{"formula": "scission of surface-bound COH into surface-bound OH and a carbon adatom on Ir(100)", "xc": "RPBE//rev-vdW-DF2", "intrinsic activation energy of the surface step, from the adsorbed reactant [eV]": 1.37}
{"formula": "5-atom Ni cluster on the bare TaC(100) surface", "case": "prior to any reaction with the substrate", "xc": "RPBE", "remark": "the same calculation in r2SCAN+rVV10 missed its lab check", "flat-lying to heaped or upright conversion energy [eV]": -0.02}
{"formula": "F-modified Si(100) (13.5 F nm⁻² added to the bare p(2×2) buckled-dimer reconstruction)", "case": "one impact of a neutral 15 eV Ar atom, θ = 0°, impact point 0.1 Å from the uppermost Si atom, impact parameters 1.30 Å and 1.50 Å to two F atoms at +0.8 Å and +0.6 Å relative to the top, Ts = 0 K", "xc": "r2SCAN molecular dynamics", "remark": "the total energy wasn't well conserved; one trajectory, not a mean", "maximum Si recoil energy in the slab [eV]": 2.86, "maximum F recoil energy in the slab [eV]": 2.84}
{"formula": "silicon-doped GaSb (F-43m) with a dopant concentration of 5.5×10²⁰ atoms/cm³ (3.12% of the gallium replaced)", "case": "periodic dopants (q = 0), undoped r2SCAN+rVV10 cell", "xc": "DFT (r2SCAN)", "remark": "the same calculation in HSE06 missed its lab check", "spin-orbit correction to the optical effective mass m*_opt in a rigid-band model of the pristine host at equal electron density [%]": 1}